Calculated properties

## clean Ru(0001), reaction [C5H14NSi]* + Hf(MeCp)2Me(OMe) → Me* + [C5H14NSi]Hf(MeCp)2(OMe)* (Hf(MeCp)2Me(OMe) = methoxo(methyl)bis(methylcyclopentadienyl)hafnium) at a full inhibitor layer of (dimethylamino)trimethylsilane (bound by SiMe3(NMe2) → SiC5H14N* + ½ H2; 1.9 per nm²), 1.57 nm² cell, gas at 10 Pa
transition-state theory on r²SCAN+rVV10 results
remark: not checked against measurements; from a constrained structure, not a true saddle; with estimated vibrations
log10 of the pre-exponential factor for the reaction from the adsorbed state in s⁻¹ at 250 °C: 10.5
log10 of the forward rate constant from the adsorbed state (s⁻¹) at 250 °C: -12.1

## In-Ga-O in the amorphous phase (In:Ga at. ratio 1:1), O atom (of a hydroxyl; neighbours Ga at 1.94 Å (which has 5 O), In at 2.18 Å (6 O), In at 2.54 Å (6 O); H at 1.022 Å; 1.02 Å from the defect) at interstitial H (charge +1; as a hydroxyl; nearest metals Ga at 2.4 Å, Ga at 2.5 Å, In at 2.5 Å, In at 2.6 Å and Ga at 3.1 Å), 1 eV broadening, energy scale calibrated to ZnO's measured peak
r²SCAN with a full core hole results
remark: such values missed their lab check; a learned potential made the glass
O K-edge onset energy (σ = 0.25 Mb): 533.49 eV
O K-edge absorption centroid position in the 528–548 eV window: 539.76 eV
O K-edge XANES peak energy (peak 1 of 2): 535.4 eV
absorption peak position E_peak at the O K edge (peak 2 of 2): 540.6 eV

## reaction SnClBr3(g) → SnBr3(g) + Cl(g)
CCSD(T)//ωB97X-D3(BJ) results
remark: not checked against measurements
bond cleavage energy at 0 K: 3.50 eV

## MgF2 bulk phase (P42/mnm), etch reaction MgF2(s) + 2 HCl(g) → MgCl2(g) + 2 HF(g)
RPBE//r²SCAN+rVV10 results
remark: only r2SCAN+rVV10 has a lab check's verdict
overall reaction energy per atom removed: 2.69 eV

## prereaction complex for gas-phase formation of Mo(NH2NH)Cl4 and HCl from MoCl5 and N2H4 by protonolysis, doublet
r²SCAN-D4//ωB97X-D3(BJ) results
remark: not checked against measurements
H(298 K) − ΣH(free reactants, 298 K): -120.9 kJ mol⁻¹

## N in place of one Al atom 5.5 Å below the Al-terminated γ-TiAl(110) surface, indices of the four-atom cell, N relaxes off the site
rev-vdW-DF2 results
height of the nitrogen atom over the uppermost atoms of the pristine surface: -5.52 angstrom
N displacement from the ideal lattice site: 2.16 angstrom
N–Al nearest-neighbour distance: 1.97 angstrom
N–Ti nearest-neighbour distance: 2.01 angstrom
q_Bader(N): -1.91 e
largest atomic displacement in the host lattice: 0.07 angstrom

## the gas-phase protolysis CuCl + CH3CH(CH3)OH → Cu(CH3CH(CH3)O) + HCl
collision-limit rate theory on r²SCAN-D4//ωB97X-D3(BJ) results
remark: the same calculation in ωB97M-V missed its lab check on rates; no saddle was found, and the real rate may be far lower; the pair may be trapped as a complex
log10 k∞ at 100 °C (upper limit, k∞ in cm³ molecule⁻¹ s⁻¹): -24.7
log10 k∞ at 200 °C (upper limit, k∞ in cm³ molecule⁻¹ s⁻¹): -21.6
log10 k∞ at 300 °C (upper limit, k∞ in cm³ molecule⁻¹ s⁻¹): -19.6
log10 k∞ at 400 °C (upper limit, k∞ in cm³ molecule⁻¹ s⁻¹): -18.2

## a-InGaZnO4 at a low density of 4.75 g/cm³, Ga atom (neighbours O at 1.80, 1.83 and 1.89 Å; H at 1.57 Å; nearest metal Zn at 2.72 Å; 1.57 Å from the defect) at an O vacancy holding two H (charge 0; as two H on metals; the missing O was bonded to 2 In and 1 Ga; nearest metals Ga at 1.9 Å, In at 2.3 Å, In at 2.3 Å, In at 3.5 Å and Zn at 4.0 Å)
DFT (r2SCAN) results
remark: such values missed their lab check; a learned potential made the glass
⁷¹Ga NMR quadrupolar coupling parameter C_Q: 22.9 MHz
η (EFG): 0.42

## free pair of neutral sodium and iron atoms, lowest electronic state found, relative to the separate atoms
scalar-relativistic MP2 results
remark: not checked against measurements
potential energy of interaction with the atoms 0.15 Å apart: 9827.5 eV
potential energy of interaction with the atoms 0.2 Å apart: 5587.5 eV
potential energy of interaction with the atoms 0.25 Å apart: 3510.7 eV
potential energy of interaction with the atoms 0.3 Å apart: 2379.1 eV
potential energy of interaction with the atoms 0.35 Å apart: 1621.3 eV
potential energy of interaction with the atoms 0.4 Å apart: 1114.4 eV

## the aqueous equilibrium [Co(H2O)6]²⁺ + C4H4O4²⁻ ⇌ [Co(C4H4O4)(H2O)5] + H2O, ligand, in any protonation state: succinate
r²SCAN-D4/SMD//B3LYP-D4 with 12 explicit outer waters results
remark: the same calculation in ωB97M-V/SMD missed its lab check; the method's mean absolute error on like measurements is 1.9 log units
log10 K_assoc at T = 25 °C: 6.8

## a-HfO2 slab with 6.7 surface OH per nm², reaction [I]* + Hf(NMe2)4 → NMe2* + [I]Hf(NMe2)3 (Hf(NMe2)4 = tetrakis(dimethylamido)hafnium) at a full inhibitor layer of iodoethane (bound by EtI → C2H5* + I*; 1.7 per nm²), less one molecule per cell,, 1.19 nm² cell, gas at 10 Pa
transition-state theory on rev-vdW-DF2//r²SCAN+rVV10 results
remark: not checked against measurements; from a constrained structure, not a true saddle; one patch of a glass that a learned potential made; the constraint may raise the top; with estimated vibrations
log10 of the forward rate constant from the adsorbed state (s⁻¹) at 250 °C: 2.5

## gas-phase dissociative ionization e⁻ + SiMe3(SMe) → SiMe3⁺ + SMe + 2 e⁻
PBE0-D3(BJ)//ωB97X-D3(BJ) results
remark: not checked against measurements
thermodynamic threshold energy at 0 K: 9.97 eV

## gas-phase reaction AsH2(iPr) → AsH + C3H8
transition-state theory on r²SCAN-D4//ωB97M-V results
remark: not checked against measurements; the products need a change of spin
log10 of the HPL rate constant k∞ in s⁻¹ at 200 °C: -8.6
log10 of the HPL rate constant k∞ in s⁻¹ at 300 °C: -4.8
log10 of the HPL rate constant k∞ in s⁻¹ at 400 °C: -2.1

## the gas-phase reaction SiMe3(OMe) + HF → SiMe2F(OMe) + CH4
ωB97M-V//PBE0-D3(BJ) results
remark: not checked against measurements; the barrier from the reactants' complex may be much higher
single-step enthalpy barrier at 298 K from separated reactants: 123.8 kJ mol⁻¹
Gibbs free energy of activation at 298 K and 1 bar (one step, relative to separated reactants): 169 kJ mol⁻¹
Gibbs free energy of activation at 500 K and 1 bar (one step, relative to separated reactants): 200 kJ mol⁻¹
Gibbs free energy of activation at 700 K and 1 bar (one step, relative to separated reactants): 231 kJ mol⁻¹

## amorphous Si3N4 with 4.3 NH2 and 4.3 NH per nm², reaction [C8H17O3P]H* + RuO4 → [C8H17O3P]ORuO2(OH)* at a full inhibitor layer of octylphosphonic acid (bound by OctPO3H2 + NH2* → PC8H18O3* + NH3; 4.3 per nm²), 1.16 nm² cell, gas at 10 Pa
transition-state theory on HSE06-D3(BJ)//r²SCAN+rVV10 results
remark: not checked against measurements; its edge-sharing tetrahedra may be unusually reactive; its electronic state is in doubt; one patch of a glass that a learned potential made; the slab has a lower form; with estimated vibrations
log10 of the net rate per site in s⁻¹ at 150 °C, ignoring competing reactions: -4.5
log10 of the net rate per site in s⁻¹ at 250 °C, ignoring competing reactions: -3.5
log10 of the net rate per site in s⁻¹ at 350 °C, ignoring competing reactions: -2.8

## N(CH3)2(ads) → CH3NCH2(ads) + H(ads) on IrAl(110) with mixed Al/Ir termination
harmonic transition-state theory on r²SCAN+rVV10//rev-vdW-DF2 results
remark: the same calculation in rev-vdW-DF2 missed its lab check on barriers
log10 of the rate constant of the forward reaction in s⁻¹ at 200 °C: 10.6
log10 of the rate constant of the forward reaction in s⁻¹ at 300 °C: 11.0
log10 of the rate constant of the forward reaction in s⁻¹ at 400 °C: 11.3
log10 kb (s⁻¹ per site, unit coverages) at 300 °C: 4.5

## substitutional Hf atom in the topmost atomic layer of the stepped Rh(211) surface
RPBE on rescaled rev-vdW-DF2 geometries results
remark: the same calculation in rev-vdW-DF2 missed its lab check on pure metals
formation energy of substitutional Hf on the Rh site (referenced to the elemental solids): -2.30 eV
impurity segregation energy, E(this site) − E(same site type 4.5 Å deep): -0.10 eV

## GaN:Si (P6₃mc) with [Si] = 6.1×10²⁰ cm⁻³ (1.39% of Ga sites), periodic array of neutral dopants, at the undoped r2SCAN lattice, no spin-orbit coupling
DFT (r2SCAN) results
remark: not checked against measurements
v_doped/v_undoped (band velocity at the Fermi surface, supercell folding corrected): 1
unfolded-band spectral weight at kF: 99 %
contribution of silicon orbitals to the band on the Fermi surface (FS): 0.4 %
contribution of the replaced host atom to the band at the Fermi surface before doping: 0.5 %

## clean Mo(110), reaction [C4H9S]* + Ru(EtCp)2 → EtCp* + [C4H9S]Ru(EtCp) (Ru(EtCp)2 = bis(ethylcyclopentadienyl)ruthenium) at a full inhibitor layer of butanethiol (bound by BuSH → C4H9S* + ½ H2; 5.9 per nm²), 1.54 nm² cell, gas at 10 Pa
transition-state theory on optB88-vdW//r²SCAN+rVV10 results
remark: not checked against measurements; a structure isn't fully relaxed; an inhibitor lifts off the surface, over an unknown barrier; from a constrained structure, not a true saddle; with estimated vibrations
log10 of the forward rate constant from the adsorbed state (s⁻¹) at 250 °C: -71.9

## an adatom of O on free-standing monolayer 2H-MoS2
hybrid DFT (HSE06) results
favoured charge state q for EF in the middle of the gap: 0.00 e
only thermodynamically stable charge state: 0.00 e

## monoclinic P21/c ZrO2 with 6.25% cation-site Gd doping and 1.56% of O sites vacant for charge compensation, clamped to the polar phase's (111) plane at +3% biaxial strain, in its own lowest orientation, one quasi-random Zr30Gd2O63 cell
DFT (r2SCAN) results
remark: not checked against measurements
smallest of the three pseudocubic lattice parameters: 5.053 angstrom
intermediate edge length of the pseudocubic cell: 5.206 angstrom
length of the longest pseudocubic cell edge: 5.381 angstrom

## interstitial B atom at the Σ5 (310)[001] symmetric tilt boundary of fluorite-structured NiSi2, one solute atom per 0.92 nm²
DFT (r2SCAN) results
remark: not checked against measurements; the fracture surfaces are metastable; the cut leaves faces that lie above the crystal's plain ones
ΔW_sep per solute atom (Rice-Wang), solute at the most stable site of either fracture surface, negative for embrittlement: -0.07 eV
areal change in separation energy caused by the solute, for the most favorable site on either fracture surface: -0.01 J/m²
E(solute at its most stable site on either fracture surface) − E(solute on an interstitial site in bulk NiSi2): -3.54 eV

## amorphous Si42C10O64 cell representing H-free SiOC with 9 at.% C, one HCl molecule, at one cell's lowest site, centred 3.29 Å from the nearest atom of the undisturbed glass, closest contact H to O 2.17 Å
r²SCAN+rVV10 results
remark: not checked against measurements; the glass is a bond-switching model; for the intact gas, which may also react with the glass
solution energy (relative to the free gas, negative if bound): -0.49 eV
zero-point energy correction to the solution energy: 0.04 eV

## amorphous carbon-doped silicon oxide (SiCOH) with a methyl/Si molar ratio of unity (represented by Si22C22O33H66), reaction Si-O + NH3 → Si-NH2 + H-O of one molecule with one Si-O bond, at one 1.63 Å bond picked as typical, with the attacked Si bonded to 3 O and 1 C, and the leaving O to 2 Si at an angle of 148° to the bond
r²SCAN+rVV10 results
remark: this method missed its lab check on reaction energies; the glass is a bond-switching model
reaction free energy ΔG (T = 25 °C, p = 1 bar for each gas): 1.10 eV
reaction free energy ΔG (T = 400 °C, p = 1 bar for each gas): 1.69 eV
reaction free energy ΔG (T = 900 °C, p = 1 bar for each gas): 2.43 eV